First-principles data

reaction Ru(EtCp)(dmpd)* → Ru(cyclo[C(CHCH3)CHCHCHCH])(dmpd)* + H* on Ru(0001) precovered with 7.5 O per nm², 1.59 nm² cell, dmpd: 2,4-dimethylpentadienyl by r2SCAN+rVV10//rev-vdW-DF2 (remark: the same calculation in rev-vdW-DF2 missed its lab check on clean surfaces' barriers; the barrier may be too high, as the path starts above the reactants' lowest state) => activation energy (Ea) relative to the adsorbed reactant state 1.00 eV, change in transition-state energy from the clean surface, with both energies relative to the gas 0.82 eV
the reaction Al(CH3)2* + WOF4* → Al(CH3)2F* + WOF3* on W(110) by RPBE//rev-vdW-DF2 (remark: only an estimate, as no saddle converged) => E_act vs. separately adsorbed reactants 0.25 eV
gas-phase reaction between BCl3 and atomic H yielding BCl2 and HCl by abstraction by collision-limit rate theory on PW6B95-D3(BJ)//ωB97X-D3(BJ) (remark: no saddle was found, and the real rate may be far lower) => log10 of an upper bound on the high-pressure-limit rate coefficient in cm³ molecule⁻¹ s⁻¹ at 100 °C -15.7, log10 of an upper bound on the high-pressure-limit rate coefficient in cm³ molecule⁻¹ s⁻¹ at 200 °C -13.8, log10 of an upper bound on the high-pressure-limit rate coefficient in cm³ molecule⁻¹ s⁻¹ at 300 °C -12.5, log10 of an upper bound on the high-pressure-limit rate coefficient in cm³ molecule⁻¹ s⁻¹ at 400 °C -11.7
N on O's site in amorphous In-Ga-Zn oxide (In:Ga:Zn = 10:1:1), at an O site originally bonded to In at 2.15 Å, In at 2.15 Å, In at 2.21 Å, In at 2.21 Å by HSE06 (relaxed in HSE06) (remark: a learned potential made the glass; not checked against measurements, and a related check on crystals missed; one site in one model) => charge-state transition level (0/+1) under the CBM 0.97 eV, charge-state transition level (-1/0) under the CBM 1.08 eV, charge-state transition level (-1/+1) referenced to the VBM 1.12 eV, charge-state transition level (0/+1) referenced to the VBM 1.18 eV, charge-state transition level (-1/0) referenced to the VBM 1.07 eV
aqueous hydrolysis step [AsO2(HO2)2]⁻ + H2O → [AsO2(HO2)2(OH)]²⁻ + H⁺, ligand, in any protonation state: peroxide by r2SCAN-D4/SMD//B3LYP-D4 with 12 explicit outer waters (remark: the same calculation in ωB97M-V/SMD missed its lab check; the method's mean absolute error on like measurements is 2.6 log units; a structure keeps a stray imaginary mode) => dissociation constant (pKa, 25 °C) 7.3
decomposition of adsorbed CCCCC to adsorbed CCC and adsorbed C2 on Al/Co-terminated CoAl(110) by RPBE//rev-vdW-DF2 => activation energy (Ea) relative to the adsorbed reactant state 1.30 eV
SiH2(GeH3)-GeH3 + H2O2 reaction in water (Si–Ge bond oxidation, cluster model of SiGe), concerted oxidation pathway, an alternative to the lowest one located, 3 additional explicit waters, etchant concentration 1 mol/L by ωB97M-V/C-PCM//B3LYP-D4 (remark: this method missed its lab check; ωB97M-V's barriers for Ge and SiGe are far above those from measured etch rates) => activation free energy at 25 °C (largest rise from the reactants or any earlier minimum) 146.1 kJ/mol
a-Si3N4 surface bearing 4.3 NH2 groups and 4.3 NH groups per nm², reaction [C4H10N]H* + HfCp(NMe2)3 → [C4H10N]Hf(C5H5)(NMe2)2* + HNMe2 (HfCp(NMe2)3 = (cyclopentadienyl)tris(dimethylamido)hafnium) at a full inhibitor layer of butylamine (bound by BuNH2 → C4H11N*; 1.7 per nm²), 1.16 nm² supercell by r2SCAN+rVV10 (remark: an unconfirmed saddle; one patch of a glass that a learned potential made; other bonds change too; the slab has a lower form) => Bader charge of the reacting H atom at the transition state 0.48 e, Bader charge of the reacting Hf atom at the transition state 2.40 e
amorphous SiO2 with 4.1 OH per nm², band of the antisymmetric C-H stretch of CH3 bonded to N (the higher in wavenumber of 2 such; 3 modes per cell) at the reacting site before the step O-H* + O-Hf(NEtMe)3* → (O)2Hf(NEtMe)2* + HNEtMe (earlier: Hf(NEtMe)4 binds at O-H and loses NEtMe as HNEtMe), 1.5 nm² cell by r2SCAN+rVV10 (remark: one small patch, and a learned potential made the glass) => average length of the stretching bonds 1.093 Å, axial component of the bond's Cartesian interatomic force constant 29.8 eV/Å²
the gas-phase dissociation SeMe(NCO)⁺ → Se(NCO)⁺ + CH3 by ωB97M-V//ωB97X-D3(BJ) (remark: not checked against measurements) => fragmentation energy at 0 K 3.13 eV
aqueous cleavage of the Si-C bond of SiF-CH2 at a corner of the cage Si4(CH2)6, whose other corners bear H (a cluster model of SiC) by OH⁻, extra explicit waters: 3, etchant: 1 M, mechanism: associative by ωB97M-V/C-PCM//B3LYP-D4 (remark: this method missed its lab check; the change with temperature is unreliable) => log10 of the per-bond transition state theory rate in s⁻¹ at 80 °C in 1 M etchant -4.9
c-Si, H_i-Ag_Si complex, charge -1, Cs symmetry, atom: the defect's H, with 1 Si and 1 Ag as neighbours by r2SCAN meta-GGA => highest local vibrational mode (LVM) frequency with only this atom allowed to move 1742 cm^-1, single-atom vibrational frequency along the axis of intermediate stiffness with all other atoms frozen 1191 cm^-1, Einstein-oscillator wavenumber ν̃_E for one atom vibrating along its axis of smallest force constant in an otherwise rigid lattice 315 cm^-1
InGaZnO4 (P2/m), Mn on Ga's site, Ga and Zn ordered in rows, charge +2, spin 1, about Cs symmetry, nucleus: In with 6 O at 2.13 to 2.28 Å, 3.61 Å from the atom with the most spin, mean of 2 alike by PBEsol on HSE06 geometries => Voronoi spin population of the atom 0.004 electrons
CH3CHCH2 adsorbed on Al-terminated RuAl(100) by rev-vdW-DF2 => change in zero-point vibrational energy (ZPVE) upon adsorption -0.02 eV, net QTAIM charge on the adsorbate -1.45 e, work function change upon adsorption at one adsorbate per 1.07 nm² 0.51 eV, highest-frequency harmonic mode of the adsorbate 2956 cm^-1
an isolated pair of neutral Cu and Cs atoms, lowest electronic state found, relative to the separate atoms by scalar-relativistic r2SCAN (remark: not checked against measurements) => interaction energy at a separation of 1.4 Å 27.17 eV, interaction energy at a separation of 1.5 Å 17.51 eV, interaction energy at a separation of 1.6 Å 11.12 eV, interaction energy at a separation of 1.8 Å 4.085 eV, interaction energy at a separation of 2 Å 0.964 eV, interaction energy at a separation of 2.2 Å -0.488 eV
aqueous [Ni(CO3)(H2O)4], distorted octahedral, triplet, ligand bound by 2 O; ligand, in any protonation state: carbonate by B3LYP-D4/C-PCM with no outer waters => harmonic wavenumber of the highest-frequency mode 3827 cm^-1